DFT results

hexagonal SiGe (space group P-6m2, no. 187), under biaxial strain of -1.5% in the (10-10) plane by DFT-PBEsol → mean atomic volume 20.9 Å3/atom